monoclinic Cs3LaIn2S6 (cesium lanthanum indium sulfide) in No. 8 was studied in DFT (PBEsol), where its incompressibility equals 42 GPa.
tetragonal InGaSbAs in No. 129 was studied in HSE06 hybrid DFT, where its V/N equals 23.2 Å³ per atom.
rhombohedral B5PAsSb3 in No. 160 (+1.5% biaxial strain in the (10-10) plane, other dimensions held) was studied in DFT (PBEsol), where its strain energy per atom equals 6.674 meV per atom and its direction-averaged in-plane stress σip (positive for tension) equals 4.395 GPa.
orthorhombic Ge3C in No. 44 was studied in DFT (PBEsol), where its V/N equals 16.9 Å³ per atom.